Compound & Space group & System & Theory & Remark & Result \\
\hline
B-ditantalum pentoxide & - & Sn substitutional on Ta (Sn$_{\mathrm{Ta}}$) & r2SCAN with HSE06 band edges & further charges may be stable & emission FWHM at room temperature for electron capture in charge state 0 0.70 eV \\
cassiterite (tin(IV) oxide) & - & Cr substitutional on Sn (Cr$_{\mathrm{Sn}}$) & r2SCAN with HSE06 band edges & - & emission FWHM at room temperature for electron capture in charge state +1 0.58 eV \\
Ca4NiO6 & R-3c & interstitial H & r2SCAN with HSE06 band edges & - & emission FWHM at room temperature for hole capture in charge state 0 0.57 eV \\
Ba3Bi2(PO4)4 & C2/c & La on Ba's site, site 4e at 0 0.05 0.25 & r2SCAN with HSE06 band edges & - & emission FWHM at room temperature for hole capture in charge state 0 0.76 eV \\
Mg3MoN4 & Pmn21 & Mg vacancy, site 2a at 0 0.16 0 & r2SCAN with HSE06 band edges & further charges may be stable & emission FWHM at room temperature for electron capture in charge state -1 0.47 eV \\
cubic dysprosium sesquioxide & - & Na substitutional on Dy (Na$_{\mathrm{Dy}}$), Wyckoff position 8a (0, 0, 0) & r2SCAN with HSE06 band edges & further charges may be stable & emission FWHM at room temperature for electron capture in charge state -1 0.63 eV \\
monoclinic indium orthoniobate & P2/c & Mg substitutional on In (Mg$_{\mathrm{In}}$) & r2SCAN with HSE06 band edges & - & emission FWHM at room temperature for electron capture in charge state 0 0.70 eV \\
cubic Mg$_6$O$_8$Zr & Fm$\bar{3}$m & Cl substitutional on O (Cl$_{\mathrm{O}}$), reduced coordinates (0.24, 0, 0), position 24e & r2SCAN with HSE06 band edges & further charges may be stable; The perfect crystal gains by a distortion that a defect or a carrier set off in another calculation, so it is probably unstable at 0 K, and these numbers are for the undistorted form & emission FWHM at room temperature for hole capture in charge state 0 0.73 eV \\
hexagonal magnesium carbodiimide & P6$_3$/mmc & Mg self-interstitial (Mg$_{\mathrm{i}}$) & r2SCAN with HSE06 band edges & - & emission FWHM at room temperature for electron capture in charge state +2 0.77 eV \\
tetragonal H$_4$K$_2$Mg & I4/mmm & Sc substitutional on Mg (Sc$_{\mathrm{Mg}}$) & r2SCAN with HSE06 band edges & - & emission FWHM at room temperature for hole capture in charge state 0 0.76 eV \\
erbium pyrogermanate (Er$_2$Ge$_2$O$_7$) & - & Mg substitutional on Er (Mg$_{\mathrm{Er}}$) & r2SCAN with HSE06 band edges & - & emission FWHM at room temperature for electron capture in charge state 0 0.72 eV \\
double perovskite Cs2NaScF6 & - & F_i defect & r2SCAN with HSE06 band edges & - & emission FWHM at room temperature for electron capture in charge state 0 0.87 eV \\